DFT results

crystal & space group & system & theory & remark & γ$_{surf}$ [J/m2] & measured \\
\hline
rhombohedral PtCoO$_{2}$ & R$\bar{3}$m, no. 166 & (11$\bar{2}$0)-oriented surface, 4.3 Å film & DFT (PBE) & - & 1.59 & - \\
orthorhombic ZrTiSi$_{2}$ & Pmn2$_{1}$, no. 31 & (100)-oriented surface, 9.3 Å film & DFT-LDA & doubtful: it includes the strain energy of another functional's geometry & 2.23 & - \\
ZnWO4 & P2/c & (001) surface, 7.5 Å film & DFT (PBEsol) & doubtful: it includes the strain energy of another functional's geometry & 1.33 & - \\
palladium & - & (111)-oriented surface, 4.5 Å film & RPBE & doubtful: it includes the strain energy of another functional's geometry & 1.03 & Pd (fcc, Fm-3m): mean surface energy 2.1 J/m² \\
orthorhombic MgZr$_{2}$TiBi$_{2}$ & Immm, no. 71 & (100)-oriented surface, 4.2 Å film & PET-OMat-S (machine-learned potential) & - & 0.89 & - \\
NaCl-type holmium bismuthide & - & (001)-oriented surface, 6.3 Å film & r2SCAN meta-GGA & doubtful: the cells may be in different spin or electronic states, so their differences needn't come from the stated change & 0.80 & - \\
pyrite-type palladium diselenide & - & (001)-oriented surface, 6.3 Å film & PET-OMat-S (machine-learned potential) & - & 0.19 & - \\
TlTaS3 & Pnma & (010) surface, 6.9 Å film & rev-vdW-DF2 & doubtful: it includes the strain energy of another functional's geometry & 0.36 & - \\